| Compound | Space group | System | Method | out-of-plane displacement Δz from the bulk site (positive outward) [angstrom] | Lateral displacement relative to the bulk-terminated position [angstrom] | Bader charge [e] | Closest Pd-Cu contact [angstrom] |
|---|---|---|---|---|---|---|---|
| CuPd | Pm-3m | (111) surface, 15.5 Å slab, relaxed in the 1×1 cell, cut between atomic planes 0.86 Å apart, with Cu outermost on one side and Pd on the other, on the side cut with Cu outermost, for the Pd atom 0.72 Å below the outermost atom | DFT-r2SCAN | -0.04 | 0.00 | -0.33 | 2.521 |